Calculated properties

hydroxylated m-HfO$_2$(-111) surface with terminal OH, bridging OH and H$_2$O coverages of 2.3, 2.3 and 2.3 nm⁻², C atom (in C4F5; bonded to C and F, and to O of the surface) of reacted hexafluorobutadiene (split into F (on Hf) and C4F5 (on O)), 0.76 nm⁻² coverage
functional: PBEsol ΔSCF on r2SCAN+rVV10 geometries
remark: its lab check passed, but had no case like this; other products may be lower
binding energy E$_b$ of the carbon 1s level with respect to the vacuum level of the surface without adsorbates (calibrated to one measured line): 293.05 eV

O-precovered Ru(0001) (0.25 ML, hcp sites, 2×2), C atom (bonded to 3 H and Pt; C-Pt 2.12 Å) of intact adsorbed Pt(MeCp)Me3, 0.99 nm⁻² coverage
functional: r2SCAN ΔSCF on r2SCAN+rVV10 geometries
remark: its lab check passed, but had no case like this; partly dissociated, with a bond stretched by over 18%
C 1s core-level binding energy (CLBE, Fermi-level reference, aligned to one measured peak): 283.05 eV

(101)-oriented α-cristobalite SiO$_2$ with surface concentrations of 2.4 × 10¹⁴ OSi(CH3)3/cm² and 2.4 × 10¹⁴ OH/cm², C atom (in C10H10Ni; bonded to H, 2 C and Ni; one of 8 alike) of reacted NiCp2 (turned into C11H13Ni (with CH3 from the slab, on Si)), 0.61 nm⁻² coverage
functional: r2SCAN ΔSCF on r2SCAN+rVV10 geometries
remark: its lab check passed, but had no case like this; one of several forms of this termination; other products may be lower
binding energy E$_b$ of the carbon 1s level with respect to the vacuum level of the surface without adsorbates (calibrated to one measured line): 288.88 eV